DFT results

Crystal, Space group, Theory, Result
SnSiGe5C, #8, r²SCAN, ⟨dNN⟩ for Si 2.372 Å; ⟨dNN⟩ for Ge 2.201 Å
In4SiGeS2Te4, Amm2, GGA-PBEsol, ⟨dNN⟩ for Si 2.321 Å